Calculated properties

- tetragonal Ca4Ge2LaLuN2 in #123, 1 + 1 superlattice: DFT-LDA mean density of states in a window of roughly ±0.4 eV centred on EF 0.090 states/eV per atom
- tetragonal BiO2Y2 in #139: r²SCAN mean density of states in a window of roughly ±0.4 eV centred on EF 0.119 states/eV per atom
- hexagonal C2Hf2Nb2SSe in #187, 1 + 1 superlattice: mBEEF mean density of states in a window of roughly ±0.4 eV centred on EF 0.339 states/eV per atom
- rhombohedral AuBa4CuPt2 in #160, 1 + 1 superlattice: SCAN+rVV10 mean density of states in a window of roughly ±0.4 eV centred on EF 0.672 states/eV per atom
- PdPbSe in Pca21: rMS-RPBEl mean density of states in a window of roughly ±0.4 eV centred on EF 0.314 states/eV per atom
- trigonal HfSe4V in #164: rMS-RPBEl mean density of states in a window of roughly ±0.4 eV centred on EF 0.396 states/eV per atom, spin polarization near the Fermi level 69.05 %, largest on-site spin moment 1.496 Bohr magnetons
- tetragonal CaGePd2Si in #107: HSE mean density of states in a window of roughly ±0.4 eV centred on EF 0.415 states/eV per atom
- B2 MnNi in #221: HSE mean density of states in a window of roughly ±0.4 eV centred on EF 0.127 states/eV per atom, spin polarization near the Fermi level 98.13 %, largest on-site spin moment 4.070 Bohr magnetons
- tetragonal Fe3Mn in #123: GGA-PBEsol mean density of states in a window of roughly ±0.4 eV centred on EF 1.078 states/eV per atom, spin polarization near the Fermi level 39.68 %, largest on-site spin moment 2.310 Bohr magnetons
- L12 Pt3Ti in #221: MS-B86bl (remark: doubtful: the average over energy may be far from the value at the Fermi level itself, and can even change the other way) mean density of states in a window of roughly ±0.4 eV centred on EF 0.626 states/eV per atom
- cubic Cr2W in #227: vdW-DF-cx mean density of states in a window of roughly ±0.4 eV centred on EF 1.299 states/eV per atom
- orthorhombic HfMo2N4TiV4 in #25, 1 + 1 superlattice: r2SCAN+rVV10 mean density of states in a window of roughly ±0.4 eV centred on EF 0.598 states/eV per atom